DFT results

compound, space group, method, result
γ-Mg₂SiO₄, -, "HSE06 with spin-orbit coupling where it matters, over all directions", me* 0.41 mₑ
delafossite ScAgO₂, R-3m, HSE06, ε_inf 4.79; lowest Γ-point optical vibrational wavenumber 95 cm-1; highest Γ-point phonon frequency including LO–TO splitting 700 cm-1